Computed values

the gas-phase dissociation Al(OiPr)2 → Al(OiPr) + OiPr by r2SCAN-D4//ωB97X-D3(BJ) (remark: not checked against measurements) → BDE(0 K) 2.89 eV
reaction WH2Cl(g) → WH2(g) + Cl(g) by ωB97M-V//ωB97X-D3(BJ) (remark: not checked against measurements) → BDE(0 K) 4.52 eV